With HSE06, we obtain for the Mn-Co-Ga compound MnCo5Ga2 (space group No. 139) a magnetic moment per atom of 1.4 μB/atom.